Calculated properties

* Sn adatom on freestanding h-BN (monolayer) with a four-atom pore, made by removing one N and its three neighbours, with all 6 rim atoms replaced by O: RPBE on r²SCAN+rVV10 geometries (remark: not checked against measurements; assumes that the spin changes freely) activation energy for penetration of the sheet from the site where it lands 1.61 eV